Simulation summary

Σ11 (77-1)/(-5-57)[1-10] asymmetric tilt grain boundary in diamond-cubic Si by HSE06 (remark: from thin grains and few k-points, so it can be tenths of an eV off; a lower structure may exist; may depend on the cell's size) → calculated bandgap 1.22 eV, highest occupied level relative to the bulk valence band maximum -0.11 eV, lowest unoccupied level with respect to the bulk conduction band bottom -0.01 eV